Simulation summary

| compound | space group | case | functional | remark | result |
|---|---|---|---|---|---|
| alpha-aluminum(III) oxide | No. 167 | tantalum interstitial (Ta_i), N↑ − N↓ equivalent to 1 μB at q = 0 and 2 μB at q = -1, higher-lying local minimum at q = 0 | DFT (r2SCAN) | one charge is never the lowest (negative U); the spin is unsure; one vibration describes it poorly; such values missed their lab check | dimensionless Huang–Rhys coupling constant S for the defect relaxing in charge state 0 from its charge -1 geometry 49; accepting-mode phonon energy ħΩ for charge state 0, along the 0/-1 configuration coordinate 41 meV; accepting-mode phonon energy ħΩ for charge state -1, along the 0/-1 configuration coordinate 45 meV; luminescence band width at 0 K for capture of a hole by the defect with charge -1 0.52 eV |
| 4H-SiC | P63mc | Mg on Si's site next to interstitial F, on the hexagonal site of Si, net spin 0 μB at charge -1 and 1 μB at charge -2, in a metastable form at charge -1 | DD-r2SCAN | a lower electronic state was found; one charge is never the lowest (negative U); one vibration describes it poorly; such values missed their lab check | dimensionless Huang–Rhys coupling constant S for the defect relaxing in charge state -1 from its charge -2 geometry 37; accepting-mode phonon energy ħΩ for charge state -1, along the -1/-2 configuration coordinate 41 meV; accepting-mode phonon energy ħΩ for charge state -2, along the -1/-2 configuration coordinate 48 meV |